Computed values

| Formula | Space group | System | Functional | Remark | Result |
|---|---|---|---|---|---|
| zinc blende gallium arsenide | - | O(As)–Be(Ga), charge 0, C3v symmetry, local vibrational mode: the 3rd highest of 3, shared by the defect's O and Be | r²SCAN | - | ν_harm 314 cm-1; harmonic vibrational frequency (64-site supercell, single k-point) 324 cm-1; ¹⁸O-labelled mode wavenumber in the harmonic approximation (label replacing the ¹⁶O of the defect) 312 cm-1 |
| SiH3CH3 adsorbate on tetragonal MoSi2(112) (Si termination) precovered with C6H6 at 1.8 nm⁻² | - | 1.65 nm² cell | rev-vdW-DF2 | - | net QTAIM charge on the adsorbate -0.03 e; ΔΦ_ads 0.00 eV; highest adsorbate normal-mode frequency (harmonic approximation) 3013 cm-1 |
| monoclinic HfO2 | P21/c | S on O's site next to interstitial Cu, in its lowest form at each charge | r²SCAN | not checked against measurements | (2+/+) level relative to the valence band maximum 1.46 eV; linear pressure coefficient of ε(+2/+1) − E_VBM -25 meV/GPa; d[E_C − ε(+2/+1)]/dP 31 meV/GPa |
| GaAl7N8 | Cm | point defect B(Al), an ordered alloy, on the 4b site with 4 N neighbours at a mean 1.89 Å | r²SCAN | - | displacement of B from the lattice site in charge state +1 0.54 angstrom |
| an O vacancy with added 2 H near the interface of Al2O3 on GaN(0001) | - | 4.8 Å into the amorphous Al2O3 from interface 1, the Ga face, (0001), of GaN against Al2O3 | HISS | one site in one model; a lower state of another sort isn't counted; a lower structure may be missing; not checked against measurements | total detachment energy of 2 H to free atoms at unchanged charge state +2 6.09 eV; binding energy relative to 2 free H atoms (positive if bound), Fermi level at mid-gap of GaN 6.09 eV |
| a-SiOₓ (x = 1.5, Si44O66 model) | - | reaction Si-O + H2 → Si-H + H-O of one molecule with one Si-O bond, at one 1.66 Å bond picked for a low transition state, with the attacked Si bonded to 3 O and 1 Si, and the leaving O to 2 Si at an angle of 121° to the bond, in the product | r2SCAN+rVV10 | the glass is a bond-switching model | Bader effective charge of the Si being attacked 2.76 e; Bader charge on the leaving O atom -1.46 e; Bader charge on the attacking H atom of the molecule -0.65 e; Bader charge of the transferred hydrogen 0.66 e |
| clean (111) surface of platinum | - | surface Pt atom (bonded to H and 9 Pt, and to C of the adsorbate; 0.2 Å above the adsorbate-free surface's top heavy atom) beside reacted dicobalt hexacarbonyl tert-butylacetylene (split into C12H9Co2O6 (on Pt) and H (on Pt)), coverage 0.94 per nm² | PBEsol ΔSCF on r2SCAN+rVV10 geometries | its lab check passed, but had no case like this; other products may be lower | Pt 4f7/2 binding energy (referenced to the Fermi level, calibrated to one measured line) 71.28 eV; Pt 4f7/2 relative binding energy (substrate line set to zero) 0.22 eV |
| cluster of 4 Au atoms on the clean β-Si3N4(0001) surface | - | lowest form found, unreacted with the surface | GGA-PBEsol | the same calculation in r2SCAN+rVV10 missed its lab check; the surface is metastable, as it has a lower form | energy gain per atom on clustering of isolated adatoms (positive if clustering is favorable) 0.50 eV; binding energy of one atom to the rest of the adsorbed cluster, relative to an isolated adatom (positive if bound) 0.51 eV |
| tantalum disilicide | P6_222 | interstitial boron (B(i)) diffusion, at the highest saddle for diffusion in three dimensions, B next to 1 Si and 1 Ta | r²SCAN | rough, from a coarse k-mesh | defect relaxation volume 10.5 Å^3 |
| amorphous multicomponent oxide with In, Ga and Zn cations in a mole ratio of 2:1:2 | - | O atom (neighbours Ga at 1.84 Å (which has 4 O), In at 2.13 Å (4 O), In at 2.19 Å (6 O); 3.82 Å from the defect) at an O vacancy holding one H (charge 0; as H on metal; the missing O was bonded to 2 In and 1 Zn; nearest metals Zn at 1.8 Å, In at 2.2 Å, In at 2.3 Å, Zn at 2.9 Å and Ga at 3.5 Å) | r²SCAN | not checked against measurements; a learned potential made the glass; it may ionize in a larger cell; this form is never the stable one in HSE06 | isotropic hyperfine interaction constant of the ¹⁷O nucleus -89.0 MHz; smallest-magnitude principal value of the ¹⁷O hyperfine tensor -78.0 MHz; intermediate-magnitude principal value of the ¹⁷O hyperfine tensor -78.0 MHz; ¹⁷O hyperfine principal value (largest in magnitude) -111 MHz |
| amorphous Ga-Zn mixed oxide with a molar Ga-to-Zn ratio of 1:5 | - | O atom (bonded to 1 Ga and 2 Zn; 2.88 Å from the defect) at an O vacancy holding two H (charge 0; as two H on metals; the missing O was bonded to 4 Zn; nearest metals Zn at 1.6 Å, Zn at 2.1 Å, Zn at 2.1 Å, Zn at 2.7 Å and Zn at 3.5 Å) | r²SCAN | not checked against measurements; a learned potential made the glass; includes a lasting rearrangement of the glass; with the core hole its sign may differ | O 1s BE shift (initial state only) vs. mean O BE of the defect-free film -0.16 eV; initial-state O 1s core-level shift (CLS) from the same atom's binding energy in the pristine structure 0.22 eV |
| amorphous In-Zn mixed oxide with a molar In-to-Zn ratio of 1:1 | - | Zn atom (bonded to 4 O; 3.94 Å from the defect) at interstitial H (charge +1; as a hydroxyl; nearest metals In at 2.6 Å, In at 2.6 Å, In at 2.8 Å, Zn at 2.9 Å and Zn at 3.1 Å) | LAK on r2SCAN geometries | such values missed their lab check; a learned potential made the glass | ⁶⁷Zn quadrupolar coupling constant C_Q 32.1 MHz |